Computed values

Formula; Symmetry; System; Functional; Remark; Result
zinc monoxide (ZnO); -; aluminum on the zinc site neighboring a zinc-site vacancy, charge -1, C1 symmetry, local vibrational mode: the 3rd highest of 7 found about its light atoms; PBEsol at r2SCAN's lattice; "its lab check passed, but had no case like this; the defect has a further local mode, which wasn't calculated"; harmonic frequency ω 648 1/cm
clean (111) surface of rhodium; -; "band of the rock of CH3 bonded to C (mixed with the C-C stretch of CH3 bonded to C; the 2nd highest in wavenumber of 3 such; one mode per cell) at the reacting site before the step Et* + H* → C2H6 (earlier: C2H6 dissociates at a bond to H), 1.0 nm² supercell"; DFT-PBEsol; such values missed their lab check in r2SCAN+rVV10; harmonic frequency ω 952 1/cm
clean (0001) surface of ruthenium; -; "band of the C-H stretch of CH3 bonded to N (the higher in wavenumber of 2 such; 2 modes per cell) at the reacting site before the step NMe2* → MeN=CH2* + H* (earlier: NMe2 is adsorbed alone), 1.0 nm² supercell"; r2SCAN+rVV10; such values missed their lab check in r2SCAN+rVV10; "harmonic freq. (intensity-weighted avg.) 2983 1/cm; Morse-corrected vibrational frequency 2818 1/cm; harmonic frequency ω of the deuterated analog (D for H) 2178 1/cm"
(101)-oriented alpha-cristobalite SiO₂ with 4.9 Q3 Si-OH surface sites per nm²; -; "band of the Si-O stretch of OH bonded to Si (mixed with the bend of OH bonded to Si; motion of the slab's own bonds; the lower in wavenumber of 2 such; one mode per cell) at the reacting site after the step O-MoCl4* + N2H4 → O-MoCl3(NHNH2)* + HCl (earlier: MoCl5 binds at O-H and loses Cl as HCl), 1.6 nm² supercell"; r2SCAN+rVV10; "such values missed their lab check in r2SCAN+rVV10; the product may have lower forms"; harmonic frequency ω 930 1/cm
hexagonal La2O3; P-3m1; Al on La's site next to Sr on La's site, charge -1, C1 but nearly Cs symmetry, local vibrational mode: the 2nd highest of 4, mostly of atoms other than the defect's Al; RPBE at r2SCAN's lattice; its lab check passed, but had no case like this; harmonic frequency ω 643 1/cm
hydroxylated m-HfO₂(-111) with 2.3 terminal and 2.3 bridging OH groups per nm²; -; "band of the bend of OH bonded to Ga and Hf (mixed with the rock of CH3 bonded to C; the higher in wavenumber of 2 such; one mode per cell) at the reacting site after the step O-H* + GaEt3 → O-GaEt2* + C2H6, 1.3 nm² supercell"; rev-vdW-DF2; "such values missed their lab check in r2SCAN+rVV10; the product may have lower forms"; harmonic frequency ω 928 1/cm
clean (110) surface of molybdenum; -; band of the symmetric N-C stretch of CH3 bonded to N (one mode per cell) at the reacting site before the step NMe2* → NMe* + CH3* (earlier: NMe2 is adsorbed alone), 1.1 nm² supercell; r2SCAN+rVV10; such values missed their lab check in r2SCAN+rVV10; "harmonic frequency ω 915 1/cm; harmonic frequency ω of the deuterated analog (D for H) 789 1/cm"
4H-SiC; P63mc; Sc on Si's site next to interstitial O, 4H polytype, charge 0, Cs symmetry, local vibrational mode: the highest of 2, mainly a stretch of C-O; DFT-r2SCAN; -; "harmonic frequency ω 1244 1/cm; harmonic vibrational frequency with ¹⁸O substituted for ¹⁶O at the defect O atom 1212 1/cm; ω_harm (one ¹²C → ¹³C, 1.36 Å from defect O) 1220 1/cm"
2×1-reconstructed (100) face of silicon with one hydrogen atom chemisorbed on every dimer atom; -; "band of the Ir-Si stretch of Si bonded to Ir and three Si (mixed with the motion of the slab's own bonds; one mode per cell) at the reacting site after the step Si-H* + Ir(acac)3 → Si-Ir(acac)2* + Hacac, 1.2 nm² supercell"; rev-vdW-DF2; "the product may have lower forms; less sure, as it couples to atoms that were held"; harmonic frequency ω 401 1/cm
bare (10-10) facet of GaN; -; "band of the skeletal bend at N bonded to two C and Ga (mixed with the Ga-N stretch of N bonded to two C and Ga; skeletal bend at Ga bonded to four N; one mode per cell) at the reacting site after the step SiMe3(NMe2) → SiMe3* + NMe2*, 1.0 nm² supercell"; r2SCAN+rVV10; the product may have lower forms; "harmonic frequency ω 360 1/cm; harmonic frequency ω of the deuterated analog (D for H) 314 1/cm"
amorphous InGaZnO₄ surface model (OH coverage = 6.9 nm⁻²); -; "band of the scissor of SiH2 bonded to N and O (mixed with the C-C stretch of CH3 bonded to C; one mode per cell) at the reacting site before the step O-SiH2(NEt2)* + H2O → O-SiH2(OH)* + HNEt2 (earlier: SiH2(NEt2)2 binds at O-H and loses NEt2 as HNEt2), 1.2 nm² supercell"; rev-vdW-DF2; "such values missed their lab check in r2SCAN+rVV10; one small patch, and a learned potential made the glass"; harmonic frequency ω 889 1/cm
p(2×2) buckled-dimer reconstruction of clean Ge(100); -; "band of the wag of CH2 bonded to C and N (mixed with the umbrella of CH3 bonded to C; 4 modes per cell) at the reacting site after the step Hf(NEtMe)4 → Hf(NEtMe)3* + NEtMe*, 1.3 nm² supercell"; DFT-PBEsol; "another conformer than in r2SCAN+rVV10; the product may have lower forms"; harmonic freq. (intensity-weighted avg.) 1315 1/cm
monoclinic zirconium(IV) oxide; -; carbon on the oxygen site neighboring germanium on the zirconium site, charge +4, at a 3-fold site of O, C1 symmetry, local vibrational mode: the highest of 3, mainly a stretch of O-C; DFT-r2SCAN; its lab check passed, but had no case like this; "harmonic frequency ω 1524 1/cm; harmonic frequency with ¹³C substituted for ¹²C at the defect C atom 1486 1/cm; harmonic LVM frequency with one ¹⁶O located 1.26 Å from the defect C replaced by ¹⁸O 1496 1/cm"
monoclinic gallium sesquioxide; -; lithium on the gallium site neighboring sulfur on the oxygen site, charge +2, at a 6-fold site of Ga and a 4-fold site of O, C1 but nearly Cs symmetry, local vibrational mode: the 2nd highest of 2, an asymmetric O-S-O stretch; PBEsol at r2SCAN's lattice; its lab check passed, but had no case like this; harmonic frequency ω 848 1/cm
clean (110) surface of copper; -; band of the symmetric Cu-Cl stretch of Cl bonded to two Cu (one mode per cell) at the reacting site after the step MoO2Cl2 → MoO2Cl* + Cl*, 1.1 nm² supercell; DFT-PBEsol; "such values missed their lab check in r2SCAN+rVV10; the product may have lower forms"; harmonic frequency ω 321 1/cm
(0001) surface of β-Si₃N₄ bearing 6.0 NH₂ and 6.0 NH per square nanometer; -; band of the antisymmetric N-H stretch of hydrogen-bonded NH2 bonded to Hf and Si (one mode per cell) at the reacting site after the step N-HfCl3* + N2H4 → N-HfCl2(NHNH2)* + HCl (earlier: HfCl4 binds at N-H and loses Cl as HCl), 1.5 nm² supercell; DFT-PBEsol; "such values missed their lab check in r2SCAN+rVV10; the product may have lower forms"; harmonic frequency ω 3403 1/cm
hydroxylated α-Al₂O₃(0001) surface with 15.3 bridging OH groups per nm²; -; "band of the bend of OH bonded to two Al (the highest in wavenumber of 3 such; one mode per cell) at the reacting site before the step O-SiMe3* + AlMe3 → O-AlMe2* + SiMe4 (earlier: SiMe3(NMe2) binds at O-H and loses NMe2 as HNMe2), 1.4 nm² supercell"; DFT-PBEsol; such values missed their lab check in r2SCAN+rVV10; harmonic frequency ω 938 1/cm
bare W(110); -; "band of the C-O stretch of O bonded to C and two W (the higher in wavenumber of 2 such; one mode per cell) at the reacting site after the step Mo(CO)6 → Mo(CO)5* + CO*, 1.1 nm² cell"; rev-vdW-DF2; "such values missed their lab check in r2SCAN+rVV10; the product may have lower forms"; harmonic frequency ω 1355 1/cm